{"formula": "YCo2CmO6", "sg": "Pmc2_1", "xc": "r2SCAN+U", "mean Bader charge (Y) [e]": 2.25, "mean Bader charge (Co) [e]": 1.53, "mean Bader charge (Cm) [e]": 2.13, "mean Bader charge (O) [e]": -1.24}
{"formula": "C18H18N4O6", "sg": "P1", "xc": "r2SCAN+rVV10", "energy above hull [meV/atom]": 301, "cohesive energy [eV/atom]": 4.92, "density [g/cm³]": 1.53}
{"formula": "Rb2AlNp3O12", "sg": "C2/m", "xc": "r2SCAN+U", "quadrupole coupling size (Al) [MHz]": 1.45, "highest NQR line (Al) [MHz]": 0.424}
{"formula": "TaAgZn2", "sg": "P4/mmm", "xc": "r2SCAN", "interband ε2 (0.5 eV)": 45, "interband ε2 (0.75 eV)": 36, "interband ε2 (1 eV)": 29, "interband ε2 (1.25 eV)": 26, "interband ε2 (1.5 eV)": 21, "interband ε2 (2 eV)": 16}
{"formula": "Co5Ni4", "sg": "I4/mmm", "xc": "r2SCAN", "reflectance (450 nm) [%]": 63, "reflectance (550 nm) [%]": 62, "reflectance (633 nm) [%]": 65, "reflectance (650 nm) [%]": 66}
{"formula": "Sc3TlC", "sg": "Pm-3m", "xc": "r2SCAN", "states at the Fermi level [per eV per atom]": 0.058}
{"formula": "BaCuNpS4", "sg": "P21/m", "xc": "r2SCAN", "states at Fermi level with spin-orbit coupling [per eV per atom]": 0.28}
{"formula": "C11H14N3O5P", "sg": "P-1", "xc": "r2SCAN+rVV10", "electron density of states mass [m_e]": 13, "effective density of conduction states at 300 K [per cm³]": 1.2e+21, "distance to the next conduction band [eV]": 0.00, "hole mass [m_e]": 35, "hole density of states mass [m_e]": 14, "effective density of valence states at 300 K [per cm³]": 1.3e+21}
{"formula": "TlGeAsO6", "sg": "P312", "xc": "r2SCAN", "mean Bader basin volume (Tl) [Å³]": 15.3, "mean Bader basin volume (Ge) [Å³]": 6.0, "mean Bader basin volume (As) [Å³]": 5.8, "mean Bader basin volume (O) [Å³]": 12.1}
{"formula": "CaGe2VO6", "sg": "C2/c", "xc": "r2SCAN+U", "mean Bader charge (Ca) [e]": 1.63, "mean Bader charge (Ge) [e]": 2.44, "mean Bader charge (V) [e]": 1.57, "mean Bader charge (O) [e]": -1.35}
{"formula": "ZrTa2Tc3", "sg": "P4/mmm", "xc": "r2SCAN", "colour CIELAB (L*)": 81, "colour CIELAB (a*)": -4, "colour CIELAB (b*)": 0.00, "colour CIELAB (C*)": 4}
{"formula": "ScMg3Ag4", "sg": "P4/mmm", "xc": "r2SCAN", "bulk modulus [GPa]": 74}